transition-state theory on rev-vdW-DF2//r2SCAN+rVV10 predicts that the reaction Zn-O-H* + InMe3 → Zn-O-InMe2* + CH4 (next cycle's ligand exchange; following O-H* + ZnMe2 → O-ZnMe* + CH4 and then O-ZnMe* + H2O → O-Zn(OH)* + CH4; the grafted Zn is bonded to one O and one OH of the surface) on α-cristobalite SiO2(101) with 4.9 single silanols per nm² (1.63 nm² cell) (remark: r2SCAN+rVV10 missed its lab check on barriers; a lower path may exist) has a lg(r/s⁻¹) per vacant site for reaction from the gas phase at 100 °C and 1 Torr of 2.4, a lg(r/s⁻¹) per vacant site for reaction from the gas phase at 200 °C and 1 Torr of 2.1, a lg(r/s⁻¹) per vacant site for reaction from the gas phase at 300 °C and 1 Torr of 1.9, a lg(r/s⁻¹) per vacant site for reaction from the gas phase at 400 °C and 1 Torr of 1.8, a log_10 k(100 °C) for barrier crossing by the adsorbed reactant (k in s⁻¹) of 4.0 and a log_10 k(200 °C) for barrier crossing by the adsorbed reactant (k in s⁻¹) of 5.9.